Simulation summary

| formula | symmetry | case | functional | remark | DOS within ~0.2 eV of EF [states/eV per atom] |
|---|---|---|---|---|---|
| Ru4WV5 | P4/mmm | (110)-oriented surface, 4.2 Å thick film | r²SCAN+SOC | doubtful | 0.925 |
| Ni2PtTi2 | P4/mbm | (100)-oriented surface, 13.4 Å thick film | DFT (LDA) | - | 0.753 |
| Cr2Mo | P63/mmc | (10-10)-oriented surface, 12.4 Å thick film | DFT (PBEsol) | - | 1.326 |
| Sn2Au3 | Fdd2 | (010)-oriented surface, 7.0 Å thick film | TM | doubtful | 0.471 |